Simulation summary

1. monoclinic hafnium oxide (P2$_1$/c), boron atom occupying a hafnium lattice site (BHf), total spin moment of 1 μB in the 0 charge state and 0 μB in the -1 charge state: r²SCAN (remark: it has rearranged away from the named sites) total mass-weighted distortion ΔQ (0/-1) 2.88 amu^½ Å, largest single-atom relaxation between charge states 0 and -1 0.15 Å